Formula  Symmetry  Method  Sn 5s PDOS per atom integrated over occupied states  Sn 5s-band center vs. EF (occupied states) [eV]  Sn 5p PDOS per atom integrated over occupied states  Sn 5p-band center vs. EF (occupied states) [eV]
Ba3In2Sn4  C2/m  DFT (r2SCAN)  1.5  -7.25  3.3  -2.16